Computed values

Formula; Space group; Method; Remark; Result
LaIr2GeSi; I4mm; LAK; -; volume per atom 18.6 Å3/atom
Cu3In2Sn; Amm2; DFT-PBEsol; -; calculated bandgap 0.00 eV
CoAu2CuIn2; P3m1; DFT-r2SCAN; doubtful: it includes the strain energy of another functional's geometry; formation energy 0.08 eV/atom
AlB4NP4; R3m; DFT-r2SCAN; -; volume per atom 12.0 Å3/atom